Mo<sub>2</sub>Ni<sub>3</sub>Pt<sub>3</sub> (R-3m, no. 166), (1,1) superlattice
functional: vdW-DF-cx
remark: doubtful
maximum local spin moment: 0.647 μ_B